Calculated properties

Crystal  Space group  System  Theory  Average volume per atom [A^3/atom]
TiSi2O6  C222  -0.75% biaxial strain in the (100) plane  rigid-ion Morse (force field)  15.4
ordered Zr0.5Hf0.5O2  I-4m2  +3% (001) biaxial strain  PET-MAD-S 1.6 (machine-learned potential)  14.5